Computed values

Calculations on vanadium replacing Hf in hafnium tantalum boride HfTaB4 (space group P6/mmm) (1 out of 4) with r²SCAN yield a cell length a of 3.088 Å and a ⟨d⟩ from the doped site to its 12 NNs of 2.452 Å.